DFT results

Formula & Method & Remark & Result \\
\hline
amorphous Si78B12Al10 oxynitride with 16% N & r2SCAN with HSE06's shift & a learned potential made the glass & computed Tauc gap energy E$_{T}$ 6.213 eV; n at 633 nm 1.546 \\
a-Ge-Sb-Se (34 at.% Sb and 31 at.% Se, balance Ge) & r2SCAN with HSE06's shift & a learned potential made the glass; this method failed a lab check: Tauc gap, between like materials & computed Tauc gap energy E$_{T}$ 0.406 eV \\
amorphous silicon boron aluminum zirconium oxide (Si$_{0.39}$B$_{0.28}$Al$_{0.2}$Zr$_{0.13}$O$_{1.76}$) & r2SCAN with HSE06's shift & a learned potential made the glass & computed Tauc gap energy E$_{T}$ 5.814 eV; n at 633 nm 1.587 \\
amorphous Zr58Nb26Al16 oxide & r2SCAN with HSE06's shift & a learned potential made the glass & computed Tauc gap energy E$_{T}$ 4.386 eV; n at 633 nm 2.150 \\
a-Te-Sb-Ge (37 at.% Sb and 6 at.% Ge, balance Te) & r2SCAN with HSE06's shift & a learned potential made the glass; this method failed a lab check: Tauc gap, between like materials & computed Tauc gap energy E$_{T}$ 0.638 eV \\
amorphous zirconium silicon barium oxide (Zr$_{0.63}$Si$_{0.23}$Ba$_{0.14}$O$_{1.86}$) & r2SCAN with HSE06's shift & a learned potential made the glass & computed Tauc gap energy E$_{T}$ 5.294 eV; n at 633 nm 1.958 \\
a-Te-Ge-In (37 at.% Ge and 12 at.% In, balance Te) & r2SCAN with HSE06's shift & a learned potential made the glass; this method failed a lab check: Tauc gap, between like materials & computed Tauc gap energy E$_{T}$ 0.284 eV \\
a-(Hf$_{0.76}$Si$_{0.24}$)O$_{2}$ & r2SCAN with HSE06's shift & a learned potential made the glass & computed Tauc gap energy E$_{T}$ 5.710 eV; n at 633 nm 1.950 \\
amorphous Ge28As25Se26S21 & r2SCAN with HSE06's shift & a learned potential made the glass; this method failed a lab check: Tauc gap, between like materials & computed Tauc gap energy E$_{T}$ 1.281 eV \\
a-As-Se-S-Ag (23 at.% Se, 22 at.% S and 21 at.% Ag, balance As) & r2SCAN with HSE06's shift & a learned potential made the glass; this method failed a lab check: Tauc gap, between like materials & computed Tauc gap energy E$_{T}$ 0.872 eV \\
a-Zr$_{35.2}$La$_{3.9}$O$_{30.5}$N$_{30.5}$ & r2SCAN with HSE06's shift & a learned potential made the glass & computed Tauc gap energy E$_{T}$ 2.976 eV; n at 633 nm 2.588 \\
amorphous Y84Hf9Ti7 oxide & r2SCAN with HSE06's shift & a learned potential made the glass & computed Tauc gap energy E$_{T}$ 4.498 eV; n at 633 nm 2.023 \\
amorphous Hf52Ti48 oxide & r2SCAN with HSE06's shift & a learned potential made the glass & computed Tauc gap energy E$_{T}$ 4.156 eV; n at 633 nm 2.271 \\
a-Si$_{26.5}$Zr$_{7.7}$Mg$_{6.5}$O$_{27.9}$N$_{31.4}$ & r2SCAN with HSE06's shift & a learned potential made the glass & computed Tauc gap energy E$_{T}$ 4.032 eV; n at 633 nm 1.984 \\
amorphous Ta55Hf27Zr10Nb8 oxide & r2SCAN with HSE06's shift & a learned potential made the glass & computed Tauc gap energy E$_{T}$ 4.680 eV; n at 633 nm 2.099 \\
amorphous Al70Sr30 oxide & r2SCAN with HSE06's shift & a learned potential made the glass & computed Tauc gap energy E$_{T}$ 5.295 eV; n at 633 nm 1.681 \\
a-Al$_{26.2}$Hf$_{10.4}$Si$_{5}$O$_{35}$N$_{23.4}$ & r2SCAN with HSE06's shift & a learned potential made the glass & computed Tauc gap energy E$_{T}$ 4.259 eV; n at 633 nm 1.990 \\
amorphous hafnium lanthanum aluminum oxide (Hf$_{0.62}$La$_{0.24}$Al$_{0.14}$O$_{1.81}$) & r2SCAN with HSE06's shift & a learned potential made the glass & computed Tauc gap energy E$_{T}$ 5.588 eV; n at 633 nm 2.025 \\
a-Al-Mg-Hf-O (cation ratio Al:Mg:Hf = 85:9:6) & r2SCAN with HSE06's shift & a learned potential made the glass & computed Tauc gap energy E$_{T}$ 5.695 eV; n at 633 nm 1.709 \\
a-Se-Ge-Sb-Sn (22 at.% Ge, 14 at.% Sb and 5 at.% Sn, balance Se) & r2SCAN with HSE06's shift & a learned potential made the glass; this method failed a lab check: Tauc gap, between like materials & computed Tauc gap energy E$_{T}$ 1.347 eV \\
amorphous indium germanium tungsten oxide (In$_{0.59}$Ge$_{0.22}$W$_{0.19}$O$_{1.895}$) & r2SCAN with HSE06's shift & a learned potential made the glass & computed Tauc gap energy E$_{T}$ 3.476 eV; n at 633 nm 1.997 \\
non-crystalline SiO2-TiO2 (molar ratio 90:10) & r2SCAN with HSE06's shift & a learned potential made the glass & computed Tauc gap energy E$_{T}$ 5.370 eV; n at 633 nm 1.526 \\
amorphous Si53Ge47 oxide & r2SCAN with HSE06's shift & a learned potential made the glass & computed Tauc gap energy E$_{T}$ 5.744 eV; n at 633 nm 1.522 \\
amorphous Sb38Ge7Te55 & r2SCAN with HSE06's shift & a learned potential made the glass; this method failed a lab check: Tauc gap, between like materials & computed Tauc gap energy E$_{T}$ 0.617 eV \\
amorphous Hf56La23Al21 oxide & r2SCAN with HSE06's shift & a learned potential made the glass & computed Tauc gap energy E$_{T}$ 5.452 eV; n at 633 nm 2.010 \\
amorphous Si59B25Ba16 oxynitride with 55% N & r2SCAN with HSE06's shift & a learned potential made the glass & computed Tauc gap energy E$_{T}$ 4.801 eV; n at 633 nm 1.774 \\
a-Hf-Al-Nb-O (cation ratio Hf:Al:Nb = 76:19:5) & r2SCAN with HSE06's shift & a learned potential made the glass & computed Tauc gap energy E$_{T}$ 4.814 eV; n at 633 nm 2.060 \\
a-Te-Ge-S (34 at.% Ge and 16 at.% S, balance Te) & r2SCAN with HSE06's shift & a learned potential made the glass; this method failed a lab check: Tauc gap, between like materials & computed Tauc gap energy E$_{T}$ 0.576 eV \\
a-(Si$_{0.37}$Hf$_{0.36}$Zr$_{0.27}$)O$_{2}$ & r2SCAN with HSE06's shift & a learned potential made the glass & computed Tauc gap energy E$_{T}$ 5.379 eV; n at 633 nm 1.904 \\
amorphous Si18Se74Te8 & r2SCAN with HSE06's shift & a learned potential made the glass; this method failed a lab check: Tauc gap, between like materials & computed Tauc gap energy E$_{T}$ 1.387 eV \\
a-(Hf$_{0.58}$Ti$_{0.33}$Si$_{0.09}$)O$_{2}$ & r2SCAN with HSE06's shift & a learned potential made the glass & computed Tauc gap energy E$_{T}$ 4.325 eV; n at 633 nm 2.143 \\
a-Se-Te-Ge (36 at.% Te and 28 at.% Ge, balance Se) & r2SCAN with HSE06's shift & a learned potential made the glass; this method failed a lab check: Tauc gap, between like materials & computed Tauc gap energy E$_{T}$ 1.054 eV \\